Simulation summary

compound  symmetry  theory  result
InCeSe₂  R3̄m  r²SCAN+rVV10  nearest-neighbour Ce–Se distance 2.98 angstrom; nearest-neighbour In–Se distance 3.29 angstrom
Zn₃Rh₂Ba₂  C2/m  r2SCAN  nearest-neighbour Rh–Zn distance 2.58 angstrom; nearest-neighbour Ba–Rh distance 3.08 angstrom
Mg3AlSb3  Pnma  r2SCAN  nearest-neighbour Al–Sb distance 2.67 angstrom; nearest-neighbour Mg–Sb distance 2.83 angstrom
Ta₃TeI₄Br₃  P3m1  r²SCAN+rVV10  nearest-neighbour Ta–Br distance 2.57 angstrom; nearest-neighbour Ta–Te distance 2.70 angstrom; nearest-neighbour Ta–I distance 2.88 angstrom
Ag₂BaSbAs  P4/nmm  r²SCAN+rVV10  nearest-neighbour Ag–As distance 2.67 angstrom; nearest-neighbour Ag–Sb distance 2.77 angstrom; nearest-neighbour Ba–As distance 3.52 angstrom
ScFe6Zn6  Immm  r2SCAN  distance between nearest iron atoms 2.43 angstrom; nearest-neighbour Fe–Zn distance 2.50 angstrom; distance between nearest zinc atoms 2.60 angstrom; nearest-neighbour Sc–Zn distance 2.91 angstrom
ZrIrGe  P-62m  r2SCAN  nearest-neighbour Ir–Ge distance 2.53 angstrom; nearest-neighbour Zr–Ge distance 2.79 angstrom
ScRh4Al3  P4/mmm  r2SCAN  nearest-neighbour Rh–Al distance 2.59 angstrom; nearest-neighbour Sc–Rh distance 2.67 angstrom
AgPt₃Ba₆  P2₁/m  r2SCAN  nearest-neighbour Ba–Pt distance 3.09 angstrom; nearest-neighbour Ba–Ag distance 3.52 angstrom
TiCuLa₂Se₅  Cmc2₁  r2SCAN  nearest-neighbour Cu–Se distance 2.39 angstrom; nearest-neighbour Ti–Se distance 2.47 angstrom; nearest-neighbour La–Se distance 3.02 angstrom
Tb₂O₂Te  I4/mmm  r2SCAN  nearest-neighbour Tb–O distance 2.25 angstrom; nearest-neighbour Tb–Te distance 3.44 angstrom
In₃Nb₂Sc₄C₃  C2/c  r2SCAN  nearest-neighbour Nb–C distance 2.14 angstrom; nearest-neighbour Sc–C distance 2.30 angstrom; distance between nearest indium atoms 3.06 angstrom